First-principles data

Compound	Symmetry	Case	Theory	Remark	Result	measured
Sb3B5N8	P3m1	-	PET-MAD-S 1.6 (machine-learned potential)	doubtful: it includes the strain energy of another functional's geometry	E_f 0.15 eV atom⁻¹	-
ordered LaAl₀.₅In₀.₅Ge₀.₅Si₀.₅	#44	+1.5% axial strain along [100] at fixed cross-section	PBEsol	-	N(E) within ~0.2 eV of EF 0.276 states/eV per atom; energy relative to the unstrained structure 1.604 meV/atom; axial stress under uniaxial loading (tensile positive) 1.563 GPa	-
L10 AuPd	-	-	EAM (force field)	-	bulk elastic modulus 177 GPa	-
MnMoO₄	#65	+1% biaxial (010) strain at constant perpendicular cell length	LDA	-	average nearest-neighbor distance ⟨dNN⟩ 1.896 Å; min. Mo–1NN distance 1.942 Å; longest Mo–neighbour distance in the first coordination sphere 1.984 Å	-
TiPt₃S₆Se₂	#156	biaxially strained by +2.4% in the (0001) plane	PBE+D3(BJ)	doubtful	N(E) within ~0.4 eV of EF 0.247 states/eV per atom	-
CoNi₄Si₁₀	#87	biaxially strained by -1% in the (001) plane	r2SCAN	-	unit-cell edge length a 8.369 Å; lattice parameter c 5.425 Å; crystallographic density Dx 5.022 g/cm³; average nearest-neighbor distance ⟨dNN⟩ 2.300 Å; min. Co–1NN distance 2.297 Å; longest Co–neighbour distance in the first coordination sphere 2.297 Å	-
Si2N2O	Cmc21	-1.2% uniaxial strain along [100]	PBE	-	calculated lowest direct bandgap 5.261 eV	-
defect chalcopyrite HgIn₂Te₄	#82	-	PBEsol	-	crystallographic density Dx 6.510 g/cm³; average nearest-neighbor distance ⟨dNN⟩ 2.812 Å; unit-cell edge length a 6.225 Å; lattice parameter c 12.38 Å; average nearest-neighbor distance at the 4-coordinate In site 2.814 Å	density 6.3 g/cm³ (defect chalcopyrite, structure assignment marked uncertain), a = 6.186, c = 12.37 Å (defect chalcopyrite, 298 K, structure assignment uncertain)
InP3O9	Cc	-1.5% biaxial strain in the (001) plane, other dimensions held	PBEsol	-	calculated energy band gap 4.80 eV	unstrained InP3O9 (phase not stated): band gap 5.6 eV
LuScZr₂O₇	#74	-	PBE	doubtful: it includes the strain energy of another functional's geometry	E_f -3.32 eV atom⁻¹	-
HfCo₂	#227	under 12 GPa	PET-OMAD-S (machine-learned potential)	-	lowest zone-center optical phonon frequency (negative if imaginary) 123.5 1/cm	-
CoPt₂Ni	#8	uniaxially strained by -1% along [100]	PBEsol	-	magnetic moment 0.80 Bohr magnetons per atom	-
Fe7CoB4	Amm2	at 2.5 GPa	PBE	-	V/N 8.9 Å3/atom	-
ordered Mg₀.₅Cd₀.₅S₀.₅Se₀.₅	#156	-	r2SCAN	-	V/N 25.8 Å3/atom	-
ZnGa₂S₄	#1	-	PBEsol	-	relative energy E_rel (reference: I4̄ ordering) 17.14 meV/atom	-
CaCo₂SnO₆	#155	-	PBEsol	-	V/N 9.8 Å3/atom	-